DFT results

Calculations on the Σ3 (7 7 -11)/(-5 -5 13)[1-10] asymmetric tilt grain boundary in fcc Cu with PBEsol + Landauer transport (remark: the same calculation in r2SCAN missed its lab check; a lower structure may exist) yield an area-specific resistance of 0.113 fΩ m², a ⟨R⟩ for electrons impinging from the (7 7 -11) grain of 10.7 %, a ⟨R⟩ for electrons impinging from the (-5 -5 13) grain of 12.0 % and an area-normalized Landauer conductance of 1.000 ×10¹⁵ S/m².
With PBEsol + Landauer transport, we obtain for the bcc Mo(110) / 4 atomic planes of bcc Ta(110) / hcp Ru(0001) junction (listed from the bottom up, matched at 5:5:6 surface cells, strained by up to 2.6%, each crystal's close-packed rows turned from the last one's by 0° then 19°) (remark: the same calculation in r2SCAN missed its lab check on sharp joins of pure metals; an idealized interface) an area-specific resistance of 1.70 fΩ m², a mean reflection coefficient for electrons arriving from the bottom Mo layer of 64.2 %, a mean electron reflection probability for incidence from the upper Ru of 75.8 % and an area-normalized Landauer conductance of 0.4118 ×10¹⁵ S/m².
With PBEsol + Landauer transport, we obtain for the Σ3 (22-1)/(001)[1-10] asymmetric tilt grain boundary in rock-salt TiC (remark: the same calculation in r2SCAN missed its lab check on pure metals' clean boundaries) an area-specific resistance of 24.7 fΩ m², a ⟨R⟩ for electrons impinging from the (22-1) grain of 89.1 %, a ⟨R⟩ for electrons impinging from the (001) grain of 88.2 % and an area-normalized Landauer conductance of 0.03581 ×10¹⁵ S/m².
With LAK + Landauer transport, we obtain for the Σ59 (553)[1-10] symmetric tilt grain boundary in CsCl-type RuAl (remark: the same calculation in r2SCAN missed its lab check on pure metals' clean boundaries) an area-specific resistance of 1.15 fΩ m², a 1 − T̄ (T̄ = mean electron transmission probability) of 61.4 % and an area-normalized Landauer conductance of 0.5338 ×10¹⁵ S/m².
With r²SCAN + Landauer transport, we obtain for the asymmetric 14.6° tilt grain boundary about [0001], (5 -9 4 0)/(1 -3 2 0) in hcp Ru (remark: this method missed its lab check) an area-specific resistance of 0.449 fΩ m², a ⟨R⟩ for electrons impinging from the (5 -9 4 0) grain of 39.1 %, a ⟨R⟩ for electrons impinging from the (1 -3 2 0) grain of 40.3 % and an area-normalized Landauer conductance of 0.8839 ×10¹⁵ S/m².
With PBEsol + Landauer transport, we obtain for the bcc Mo(110) / I4/mmm Pt2Si(112) junction (listed from the bottom up, matched at 6:2 surface cells, strained by up to 2.9%, each crystal's close-packed rows turned from the last one's by 16°) (remark: the same calculation in r2SCAN missed its lab check on sharp joins of pure metals; an idealized interface) an area-specific resistance of 1.91 fΩ m², a mean reflection coefficient for electrons arriving from the bottom Mo layer of 71.5 %, a mean electron reflection probability for incidence from the upper Pt2Si of 56.9 % and an area-normalized Landauer conductance of 0.3362 ×10¹⁵ S/m².
Calculations on the Σ5 (210)[001] symmetric tilt grain boundary in CsCl-type NiAl with PBEsol + Landauer transport (remark: the same calculation in r2SCAN missed its lab check on pure metals' clean boundaries) yield an area-specific resistance of 0.782 fΩ m², a 1 − T̄ (T̄ = mean electron transmission probability) of 44.4 % and an area-normalized Landauer conductance of 0.5679 ×10¹⁵ S/m².
Calculations on an asymmetric grain boundary in Os2Al3-type Ru2Al3 with boundary planes (1 0 1) and (-5 -1 -2) and a misorientation angle of 70° with LAK + Landauer transport (remark: the same calculation in r2SCAN missed its lab check on pure metals' clean boundaries; a form of nearly equal energy has another resistance) yield an area-specific resistance of 3.08 fΩ m², a ⟨R⟩ for electrons impinging from the (1 0 1) grain of 59.2 %, a ⟨R⟩ for electrons impinging from the (-5 -1 -2) grain of 60.4 % and an area-normalized Landauer conductance of 0.1941 ×10¹⁵ S/m².
Calculations on the asymmetric 33.6° grain boundary (-2 -13 5)/(-3 -3 2) (Σ33) in bcc W with PBEsol + Landauer transport (remark: the same calculation in r2SCAN missed its lab check) yield an area-specific resistance of 1.25 fΩ m², a ⟨R⟩ for electrons impinging from the (-2 -13 5) grain of 54.6 %, a ⟨R⟩ for electrons impinging from the (-3 -3 2) grain of 53.3 % and an area-normalized Landauer conductance of 0.4308 ×10¹⁵ S/m².
Calculations on the symmetric Σ17(530)[001] tilt boundary in face-centered cubic rhodium with LAK + Landauer transport (remark: the same calculation in r2SCAN missed its lab check) yield an area-specific resistance of 0.341 fΩ m², a 1 − T̄ (T̄ = mean electron transmission probability) of 44.7 % and an area-normalized Landauer conductance of 1.311 ×10¹⁵ S/m².
Calculations on the fcc Ir(111) / 1 atomic plane of bcc Ta(110) / fcc Ir(111) junction (listed from the bottom up, matched at 6:5:6 surface cells, strained by up to 0.9%, each crystal's close-packed rows turned from the last one's by 19° then 19°, the two leads aligned) with PBEsol + spin-orbit coupling + Landauer transport (remark: the same calculation in r2SCAN missed its lab check on sharp joins of pure metals; an idealized interface) yield an area-specific resistance of 1.02 fΩ m², a 1 − T̄ (T̄ = mean electron transmission probability) of 64.7 % and an area-normalized Landauer conductance of 0.6371 ×10¹⁵ S/m².
Calculations on the (221)[1-10] symmetric tilt GB in C11b-structure MoSi2 with LAK + Landauer transport (remark: the same calculation in r2SCAN missed its lab check on pure metals' clean boundaries; sensitive to the cell, as the crystal has few channels) yield an area-specific resistance of 27.4 fΩ m², a 1 − T̄ (T̄ = mean electron transmission probability) of 74.4 % and an area-normalized Landauer conductance of 0.02716 ×10¹⁵ S/m².
Calculations on the Σ29 (423)[11-2] symmetric tilt grain boundary in fcc Al with LAK + Landauer transport (remark: the same calculation in r2SCAN missed its lab check) yield an area-specific resistance of 0.449 fΩ m², a 1 − T̄ (T̄ = mean electron transmission probability) of 38.1 % and an area-normalized Landauer conductance of 0.8473 ×10¹⁵ S/m².
Calculations on the fcc Ir(001) / 6.8 F atoms per nm² / fcc Ir(001) junction (listed from the bottom up, close-packed rows parallel) with r²SCAN + Landauer transport (remark: this method missed its lab check on sharp joins of pure metals; an idealized interface; a lower structure may exist) yield an area-specific resistance of 0.597 fΩ m², a 1 − T̄ (T̄ = mean electron transmission probability) of 54.7 % and an area-normalized Landauer conductance of 0.9151 ×10¹⁵ S/m².
With PBEsol + Landauer transport, we obtain for the Σ83 (992)[1-10] symmetric tilt grain boundary in bcc Mo (remark: the same calculation in r2SCAN missed its lab check) an area-specific resistance of 0.737 fΩ m², a 1 − T̄ (T̄ = mean electron transmission probability) of 47.2 % and an area-normalized Landauer conductance of 0.6407 ×10¹⁵ S/m².
Calculations on the fcc Cu(111) / 4 atomic planes of bcc Ta(110) / hcp Ru(0001) junction (listed from the bottom up, matched at 25:18:22 surface cells, strained by up to 1.4%, each crystal's close-packed rows turned from the last one's by 10° then 5°) with r²SCAN + Landauer transport (remark: this method missed its lab check on sharp joins of pure metals; an idealized interface) yield an area-specific resistance of 1.85 fΩ m², a mean reflection coefficient for electrons arriving from the bottom Cu layer of 65.4 %, a mean electron reflection probability for incidence from the upper Ru of 77.3 % and an area-normalized Landauer conductance of 0.3853 ×10¹⁵ S/m².
With r²SCAN + Landauer transport, we obtain for the bcc Mo(110)/4-atomic-layer hcp Ru(0001)/bcc Mo(110) sandwich (listed from the bottom up, matched at 14:15:14 surface cells, strained by up to 1.8%, each crystal's close-packed rows turned from the last one's by 11° then 11°) (remark: this method missed its lab check on sharp joins of pure metals; an idealized interface) an area-specific resistance of 1.35 fΩ m², a 1 − T̄ (T̄ = mean electron transmission probability) of 61.2 % and an area-normalized Landauer conductance of 0.4541 ×10¹⁵ S/m².
With PBEsol + Landauer transport, we obtain for the antiphase boundary on (0 1 1) with displacement vector 1/2[1 0 0] in fluorite NiSi2 (remark: the same calculation in r2SCAN missed its lab check on pure metals' clean boundaries) an area-specific resistance of 0.765 fΩ m², a 1 − T̄ (T̄ = mean electron transmission probability) of 30.6 % and an area-normalized Landauer conductance of 0.3993 ×10¹⁵ S/m².
Calculations on the CSL Σ=3 asymmetric tilt boundary in fcc Au, with (771) of one grain facing (113) of the other and a common [1-10] tilt axis with PBEsol + spin-orbit coupling + Landauer transport (remark: the same calculation in r2SCAN missed its lab check) yield an area-specific resistance of 0.147 fΩ m², a ⟨R⟩ for electrons impinging from the (771) grain of 12.4 %, a ⟨R⟩ for electrons impinging from the (113) grain of 10.5 % and an area-normalized Landauer conductance of 0.7840 ×10¹⁵ S/m².
Calculations on the Σ5 (310)[001] symmetric tilt grain boundary in rock-salt TaC with PBEsol + spin-orbit coupling + Landauer transport (remark: the same calculation in r2SCAN missed its lab check on pure metals' clean boundaries) yield an area-specific resistance of 3.58 fΩ m², a 1 − T̄ (T̄ = mean electron transmission probability) of 78.3 % and an area-normalized Landauer conductance of 0.2187 ×10¹⁵ S/m².
With LAK + Landauer transport, we obtain for the Σ17 (334)[1-10] symmetric tilt grain boundary in CsCl-type RhAl (remark: the same calculation in r2SCAN missed its lab check on pure metals' clean boundaries; a lower structure may exist) an area-specific resistance of 3.43 fΩ m², a 1 − T̄ (T̄ = mean electron transmission probability) of 58.2 % and an area-normalized Landauer conductance of 0.1697 ×10¹⁵ S/m².
Calculations on the Σ9 (221)[1-10] symmetric tilt grain boundary in CsCl-type IrAl with LAK + Landauer transport (remark: the same calculation in r2SCAN missed its lab check on pure metals' clean boundaries; may not be converged) yield an area-specific resistance of 8.04 fΩ m², a 1 − T̄ (T̄ = mean electron transmission probability) of 69.4 % and an area-normalized Landauer conductance of 0.08633 ×10¹⁵ S/m².
With LAK + Landauer transport, we obtain for the (33-62) boundary between twin-related grains of WC-type MoP (remark: the same calculation in r2SCAN missed its lab check on pure metals' clean boundaries) an area-specific resistance of 3.47 fΩ m², a 1 − T̄ (T̄ = mean electron transmission probability) of 67.8 % and an area-normalized Landauer conductance of 0.1956 ×10¹⁵ S/m².
With PBEsol + Landauer transport, we obtain for the hcp Ru(0001) / D019 Al3Y(0001) junction (listed from the bottom up, matched at 16:3 surface cells, strained by up to 0.4%, each crystal's close-packed rows turned from the last one's by 30°) (remark: the same calculation in r2SCAN missed its lab check on sharp joins of pure metals; an idealized interface) an area-specific resistance of 1.69 fΩ m², a mean reflection coefficient for electrons arriving from the bottom Ru layer of 78.9 %, a mean electron reflection probability for incidence from the upper Al3Y of 38.8 % and an area-normalized Landauer conductance of 0.3480 ×10¹⁵ S/m².
Calculations on the Σ5 (310)[001] symmetric tilt grain boundary in C11b WSi2 with r²SCAN + Landauer transport (remark: this method missed its lab check on pure metals' clean boundaries; sensitive to the cell, as the crystal has few channels) yield an area-specific resistance of 8.21 fΩ m², a 1 − T̄ (T̄ = mean electron transmission probability) of 51.9 % and an area-normalized Landauer conductance of 0.06321 ×10¹⁵ S/m².
With PBEsol + Landauer transport, we obtain for the asymmetric 52.2° grain boundary (3 -4 0)/(2 -11 10) (Σ75) in bcc Ta (remark: the same calculation in r2SCAN missed its lab check; may depend on the cell's size; may not be converged) an area-specific resistance of 0.747 fΩ m², a ⟨R⟩ for electrons impinging from the (3 -4 0) grain of 56.9 %, a ⟨R⟩ for electrons impinging from the (2 -11 10) grain of 56.8 % and an area-normalized Landauer conductance of 0.7608 ×10¹⁵ S/m².
Calculations on the W2N (fcc metal with ordered N in half of its octahedral holes)(001) / fcc Rh(111) junction (listed from the bottom up, matched at 5:15 surface cells, strained by up to 1.5%, each crystal's close-packed rows turned from the last one's by 4°) with PBEsol + Landauer transport (remark: the same calculation in r2SCAN missed its lab check on sharp joins of pure metals; an idealized interface; may not be converged) yield an area-specific resistance of 2.11 fΩ m², a mean electron reflectivity (incidence from the lower W2N) of 55.2 %, a mean electron reflection probability for incidence from the upper Rh of 85.1 % and an area-normalized Landauer conductance of 0.3329 ×10¹⁵ S/m².
Calculations on the (112) TB in C54 TiSi2 (with a the shortest axis and c the longest) with PBEsol + Landauer transport (remark: the same calculation in r2SCAN missed its lab check on pure metals' clean boundaries) yield an area-specific resistance of 1.54 fΩ m², a 1 − T̄ (T̄ = mean electron transmission probability) of 48.8 % and an area-normalized Landauer conductance of 0.3177 ×10¹⁵ S/m².
With r²SCAN + Landauer transport, we obtain for the asymmetric 69° grain boundary (-7 -1 -4)/(-1 -2 3) in θ-CuAl2 (remark: this method missed its lab check on pure metals' clean boundaries; a lower structure may exist) an area-specific resistance of 0.847 fΩ m², a ⟨R⟩ for electrons impinging from the (-7 -1 -4) grain of 43.7 %, a ⟨R⟩ for electrons impinging from the (-1 -2 3) grain of 46.4 % and an area-normalized Landauer conductance of 0.5323 ×10¹⁵ S/m².
With LAK + Landauer transport, we obtain for the fluorite-type CoSi2(111)/C (11.4 nm⁻²)/CoSi2(111) junction with both leads Si-terminated (listed from the bottom up, close-packed rows parallel, the two leads aligned) (remark: the same calculation in r2SCAN missed its lab check on sharp joins of pure metals; an idealized interface; a lower structure may exist) an area-specific resistance of 3.04 fΩ m², a 1 − T̄ (T̄ = mean electron transmission probability) of 71.4 % and an area-normalized Landauer conductance of 0.2350 ×10¹⁵ S/m².
With r²SCAN + Landauer transport, we obtain for the Σ25 (430)[001] symmetric tilt grain boundary in fcc Ag (remark: this method missed its lab check) an area-specific resistance of 0.0893 fΩ m², a 1 − T̄ (T̄ = mean electron transmission probability) of 7.46 % and an area-normalized Landauer conductance of 0.8356 ×10¹⁵ S/m².
Calculations on the (10-14)[1-210] symmetric tilt grain boundary in hcp Ti with LDA + Landauer transport (remark: the same calculation in r2SCAN missed its lab check; its magnetic state is unsure) yield an area-specific resistance of 2.25 fΩ m², a 1 − T̄ (T̄ = mean electron transmission probability) of 61.4 % and an area-normalized Landauer conductance of 0.2734 ×10¹⁵ S/m².